Calculated properties

Calculations on diindium selenide (space group P6_3/mmc, no. 194) with HSE06 yield a calculated band-gap energy of 0.00 eV.